Simulation summary

VCrNi8 [P4/m]
functional: DFT-PBEsol
formation energy from the elements: -0.1 eV per atom

ScLa2Ge2 [Immm]
functional: PET-OMAD-S (machine-learned potential)
formation energy from the elements: -0.8 eV per atom

TlAlK2Te4 [I-42m]
functional: WC
formation energy from the elements: -0.6 eV per atom

V3Nb3C5N [P4/mmm]
functional: DFT-PBEsol
formation energy from the elements: -0.6 eV per atom

LaAlTa2O8 [Imm2]
functional: DFT-r2SCAN
formation energy from the elements: -3.2 eV per atom

CdMg5S3Se3 [Pmm2]
functional: vdW-DF2
formation energy from the elements: -1.3 eV per atom

Ga2Au3Dy [P6/mmm]
functional: DFT-PBEsol
remark: doubtful: the run may have ended in a false, metastable or unconverged electronic or spin state
formation energy from the elements: -0.4 eV per atom

AlGaAg2Se4 [I-4]
functional: DFT-PBEsol
formation energy from the elements: -0.5 eV per atom

SnNi4Y [Cmmm]
functional: RPA@r2SCAN
remark: doubtful: it includes the strain energy of another functional's geometry
formation energy from the elements: -0.4 eV per atom

BaCdBiH [P3m1]
functional: RPA@r2SCAN
formation energy from the elements: -0.6 eV per atom

InTlSeBr6 [I-4]
functional: DFT-PBEsol
formation energy from the elements: -0.6 eV per atom

Ag2SnPbBr6 [Cm]
functional: AM05
formation energy from the elements: -0.6 eV per atom

TiZnF6 [R-3]
functional: DFT-r2SCAN
formation energy from the elements: -3.3 eV per atom

NbAu3Se4 [P-43m]
functional: DFT (LDA)
formation energy from the elements: -0.1 eV per atom

TlInBi2S4 [R-3m], 1 + 1 superlattice
functional: PET-OMat-S (machine-learned potential)
formation energy from the elements: -0.4 eV per atom

SnS [P3m1]
functional: RPA@r2SCAN
formation energy from the elements: -0.5 eV per atom
expt.: SnS (Pnma): formation enthalpy = -100.42 kJ/mol (298 K)